| Crystal | Space group | Case | Method | Mean atomic volume [Å³ per atom] |
|---|---|---|---|---|
| titanium chromium germanide (TiCr2Ge6) | #21 | -1.5% biaxial strain in the (001) plane | PET-OMat-S (machine-learned potential) | 14.5 |